Simulation summary

1. bare W(110), reaction C11H19O2* + H2 → Hthd + H* at a full inhibitor layer of 2,2,6,6-tetramethyl-3,5-heptanedione (enol) (bound by Hthd → C11H19O2* + ½ H2; 1.3 per nm²), 1.48 nm² cell, gas at 10 Pa: transition-state theory on r2SCAN+rVV10 (remark: this method missed its lab check on layers' densities and losses) log10 of the site-normalised net rate (s⁻¹) at 150 °C, parallel reactions not considered -33.6, log10 of the site-normalised net rate (s⁻¹) at 250 °C, parallel reactions not considered -23.3, log10 of the site-normalised net rate (s⁻¹) at 350 °C, parallel reactions not considered -16.3, log10 of the site-normalised net rate (s⁻¹) at 450 °C, parallel reactions not considered -11.8
2. clean TiN(100) surface, reaction Ru(EtCp)(NC4H4) → C11H12NRu* + H* (by C-H scission, on the surface's metal atoms; Ru(EtCp)(NC4H4) = (ethylcyclopentadienyl)(pyrrolyl)ruthenium) at a full inhibitor layer of butanethiol (bound by BuSH → C4H9S* + ½ H2; 5.6 per nm²), lateral cell area 1.78 nm², under 10 Pa of gas: transition-state theory on rev-vdW-DF2//r2SCAN+rVV10 (remark: not checked against measurements; a structure isn't fully relaxed; from a constrained structure, not a true saddle; its electronic state is in doubt; the final products' energy is unknown; the inhibitors move aside, over an unknown barrier; the reference layer relaxed to a lower form; with estimated vibrations) log10 of the site-normalised net rate (s⁻¹) at 150 °C, parallel reactions not considered -72.3, log10 of the site-normalised net rate (s⁻¹) at 250 °C, parallel reactions not considered -58.7, log10 of the site-normalised net rate (s⁻¹) at 350 °C, parallel reactions not considered -49.4
3. clean Ru(0001) surface, reaction Ru(EtCp)2 → C14H17Ru* + H* (by C-H scission; Ru(EtCp)2 = bis(ethylcyclopentadienyl)ruthenium) at a full inhibitor layer of phenylphosphonic acid (bound by PhPO3H2 → PC6H6O3* + ½ H2; 1.9 per nm²), lateral cell area 1.57 nm², under 10 Pa of gas: transition-state theory on optB88-vdW//r2SCAN+rVV10 (remark: not checked against measurements; assumes that the H is carried off; with estimated vibrations) log10 of the site-normalised net rate (s⁻¹) at 150 °C, parallel reactions not considered -8.6, log10 of the site-normalised net rate (s⁻¹) at 250 °C, parallel reactions not considered -7.1, log10 of the site-normalised net rate (s⁻¹) at 350 °C, parallel reactions not considered -6.2
4. clean Cu(111) surface, reaction CoCp(CO)2 → Co(C5H5)(CO)* + CO* (CoCp(CO)2 = dicarbonyl(cyclopentadienyl)cobalt) at a full inhibitor layer of aniline (bound by aniline → C6H6N* + ½ H2; 5.4 per nm²), less one molecule per cell,, lateral cell area 1.48 nm², under 10 Pa of gas: transition-state theory on rev-vdW-DF2//r2SCAN+rVV10 (remark: not checked against measurements; from a constrained structure, not a true saddle; the product can fall back, so it assumes a further step that takes 1 s; the top may be a constrained point on the way into the layer; with estimated vibrations) log10 of the site-normalised net rate (s⁻¹) at 150 °C, parallel reactions not considered -34.4, log10 of the site-normalised net rate (s⁻¹) at 250 °C, parallel reactions not considered -30.4, log10 of the site-normalised net rate (s⁻¹) at 350 °C, parallel reactions not considered -27.6
5. a-Si₃N₄ slab terminated by NH₂ (4.3 nm⁻²) and NH (4.3 nm⁻²), reaction N-H* + HfCl4 → N-HfCl3* + HCl at a full inhibitor layer of (3-aminopropyl)triethoxysilane (bound by APTES → SiC9H22NO3* + H*; 1.7 per nm²), less one molecule per cell,, lateral cell area 1.16 nm², under 10 Pa of gas: transition-state theory on optB88-vdW//r2SCAN+rVV10 (remark: not checked against measurements; an unconfirmed saddle; its edge-sharing tetrahedra may be unusually reactive; one patch of a glass that a learned potential made; the separated products may be too high; the slab has a lower form; with estimated vibrations) log10 of the site-normalised net rate (s⁻¹) at 150 °C, parallel reactions not considered 0.6, log10 of the site-normalised net rate (s⁻¹) at 250 °C, parallel reactions not considered 3.6, log10 of the site-normalised net rate (s⁻¹) at 350 °C, parallel reactions not considered 4.1
6. amorphous SiO2 with 4.1 OH per nm², reaction O-H* + Ru(tmm)(CO)3 → O-Ru(CO)3(tmm·H)* (Ru(tmm)(CO)3 = tricarbonyl(trimethylenemethane)ruthenium) at a full inhibitor layer of (dimethylamino)dimethyl(3,3,3-trifluoropropyl)silane (bound by SiMe2(C2H4CF3)(NMe2) + H* → SiC5H10F3* + C2H7N; 2.1 per nm²), less one molecule per cell,, 1.45 nm² cell, gas at 10 Pa: transition-state theory on r2SCAN+rVV10 (remark: not checked against measurements; one patch of a glass that a learned potential made; the product can fall back, so it assumes a further step that takes 1 s; the slab has a lower form; with estimated vibrations) log10 of the site-normalised net rate (s⁻¹) at 150 °C, parallel reactions not considered -9.2, log10 of the site-normalised net rate (s⁻¹) at 250 °C, parallel reactions not considered -8.9, log10 of the site-normalised net rate (s⁻¹) at 350 °C, parallel reactions not considered -9.7
7. W native oxide, modeled as a-WO₃ with 4.1 OH/nm², reaction [C2H5O]* + MoCl5 → Cl* + [C2H5O]MoCl4 at a full inhibitor layer of ethanol (bound by EtOH + OH* → C2H5O* + H2O; 3.4 per nm²), less one molecule per cell,, lateral cell area 1.46 nm², under 10 Pa of gas: transition-state theory on HSE06-D3(BJ)//r2SCAN+rVV10 (remark: not checked against measurements; a higher saddle may lie on the way; a lower path may exist; an unconfirmed saddle; one patch of a glass that a learned potential made; with estimated vibrations) log10 of the site-normalised net rate (s⁻¹) at 250 °C, parallel reactions not considered -11.1, log10 of the site-normalised net rate (s⁻¹) at 400 °C, parallel reactions not considered -8.8, log10 of the site-normalised net rate (s⁻¹) at 550 °C, parallel reactions not considered -7.3
8. OH-terminated monoclinic HfO₂(-111) (2.3 terminal and 2.3 bridging OH nm⁻²), reaction O-H* + MoCl5 → O-MoCl4* + HCl at a full inhibitor layer of (dimethylamino)trimethylsilane (bound by SiMe3(NMe2) + H* → SiC3H9* + C2H7N; 3.1 per nm²), less one molecule per cell,, lateral cell area 1.31 nm², under 10 Pa of gas: transition-state theory on rev-vdW-DF2//r2SCAN+rVV10 (remark: not checked against measurements; from a constrained structure, not a true saddle; the reference layer relaxed to a lower form; with estimated vibrations) log10 of the site-normalised net rate (s⁻¹) at 250 °C, parallel reactions not considered 2.3, log10 of the site-normalised net rate (s⁻¹) at 400 °C, parallel reactions not considered 2.0, log10 of the site-normalised net rate (s⁻¹) at 550 °C, parallel reactions not considered 1.8
9. a-Al₂O₃ (7.2 OH/nm²), reaction [C6H5N]H* + InCp → [C6H5N]In* + CpH (InCp = (cyclopentadienyl)indium) at a full inhibitor layer of aniline (bound by aniline + OH* → C6H6N* + H2O; 4.5 per nm²), lateral cell area 1.11 nm², under 10 Pa of gas: transition-state theory on ωB97M-V//r2SCAN+rVV10 (remark: not checked against measurements; from a constrained structure, not a true saddle; one patch of a glass that a learned potential made; the final products' energy is unknown; the slab has a lower form; with estimated vibrations) log10 of the site-normalised net rate (s⁻¹) at 150 °C, parallel reactions not considered -40.0, log10 of the site-normalised net rate (s⁻¹) at 250 °C, parallel reactions not considered -32.3, log10 of the site-normalised net rate (s⁻¹) at 350 °C, parallel reactions not considered -27.1
10. amorphous MoO3 with 4.1 OH per nm² (a model of molybdenum's native oxide), carrying the product of O-H* + Ru(EtCp)(dmpd) → O-Ru(EtCp)* + Hdmpd, reaction Ru(EtCp)* + H2 → RuH(EtCp)* + H* (with that H on an atom that held the fragment), lateral cell area 1.46 nm², under 10 Pa of gas: transition-state theory on optB88-vdW//r2SCAN+rVV10 (remark: not checked against measurements; from a constrained structure, not a true saddle; one patch of a glass that a learned potential made; the precursor's own reaction is doubtful; the product can fall back, so it assumes a further step that takes 1 s; with estimated vibrations) log10 of the site-normalised net rate (s⁻¹) at 150 °C, parallel reactions not considered -10.3, log10 of the site-normalised net rate (s⁻¹) at 250 °C, parallel reactions not considered -10.3, log10 of the site-normalised net rate (s⁻¹) at 350 °C, parallel reactions not considered -10.3, log10 of the site-normalised net rate (s⁻¹) at 450 °C, parallel reactions not considered -10.3
11. bare Mo(110), reaction Mo(CO)6 → Mo(CO)5* + CO* at a full inhibitor layer of iodoethane (bound by EtI → C2H5* + I*; 2.6 per nm²), less one molecule per cell,, 1.54 nm² cell, gas at 10 Pa: transition-state theory on optB88-vdW//r2SCAN+rVV10 (remark: not checked against measurements; from a constrained structure, not a true saddle; other bonds change too; the inhibitors move aside, over an unknown barrier; the rate leaves out the wait in a deeper state, so may be far too fast; the top is only an upper limit; the top may be a constrained point on the way into the layer; with estimated vibrations) log10 of the site-normalised net rate (s⁻¹) at 150 °C, parallel reactions not considered 4.2, log10 of the site-normalised net rate (s⁻¹) at 250 °C, parallel reactions not considered 4.2, log10 of the site-normalised net rate (s⁻¹) at 350 °C, parallel reactions not considered 4.1